1. NaBr·2H2O (space group P21/c), (010) surface, ending in H (out of HO) over O (out of HO) and H: r2SCAN+rVV10 occupied surface-state energy relative to the VBM 0.17 eV, direction-averaged surface stress (tensile positive) 0.2 N/m
2. ZnP2 (space group Pna21), (110) surface, ending in Zn over ZnP2: r2SCAN occupied surface-state energy relative to the VBM 0.15 eV, direction-averaged surface stress (tensile positive) 0.0 N/m
3. calcium molybdenum oxide (space group I4₁/amd), (101) slab, O-terminated, with Mo, O and 2 O beneath: r2SCAN occupied surface-state energy relative to the VBM 0.92 eV, direction-averaged surface stress (tensile positive) 0.3 N/m
4. scheelite gadolinium orthoniobate, (101) slab, GdO-terminated, with O beneath: r2SCAN occupied surface-state energy relative to the VBM 0.10 eV, offset of the empty surface band minimum below the bulk CBM 0.11 eV, direction-averaged surface stress (tensile positive) 1.4 N/m
5. Mg2RuO4 (space group P4122), (110) surface, ending in half a plane of Mg over Mg2Ru2O6: r2SCAN occupied surface-state energy relative to the VBM 0.15 eV, direction-averaged surface stress (tensile positive) 0.5 N/m
6. Ti3Sn7O20 (space group Cmmm), (010) surface, ending in 5 O over Ti3Sn7O10: r2SCAN occupied surface-state energy relative to the VBM 0.42 eV, offset of the empty surface band minimum below the bulk CBM 0.27 eV, direction-averaged surface stress (tensile positive) 0.8 N/m
7. Sr₄AlRuO₈ (space group Cmmm), (101) slab, Sr₄AlRuO₈-terminated, with Sr₄AlRuO₈ beneath: r2SCAN occupied surface-state energy relative to the VBM 0.77 eV, offset of the empty surface band minimum below the bulk CBM 0.11 eV, direction-averaged surface stress (tensile positive) 1.8 N/m
8. BaLu2O4 (space group Pnma), (001) surface, ending in O over BaO: r2SCAN occupied surface-state energy relative to the VBM 0.25 eV, offset of the empty surface band minimum below the bulk CBM 0.40 eV, direction-averaged surface stress (tensile positive) 0.0 N/m
9. lithium hexatitanate (space group C2/m), (010) slab, Li₂Ti₆O₁₃-terminated, with Li₂Ti₆O₁₃ beneath: r2SCAN occupied surface-state energy relative to the VBM 0.36 eV, direction-averaged surface stress (tensile positive) 2.0 N/m
10. lanthanum pyrosilicate (space group C2/m), (010) slab, La-terminated, with 2 O beneath: r2SCAN occupied surface-state energy relative to the VBM 0.17 eV, direction-averaged surface stress (tensile positive) 1.2 N/m
11. BaZnTe₂O₇ (space group Ama2), (010) slab, Ba-terminated, with 2 O beneath: r2SCAN occupied surface-state energy relative to the VBM 0.13 eV, direction-averaged surface stress (tensile positive) -0.8 N/m
12. GaAl₇O₁₂ (space group R3̄), (011̄2) slab, terminated by a half layer of O, with 4 O and 4 Al beneath: r2SCAN occupied surface-state energy relative to the VBM 2.12 eV, offset of the empty surface band minimum below the bulk CBM 1.80 eV, direction-averaged surface stress (tensile positive) 2.2 N/m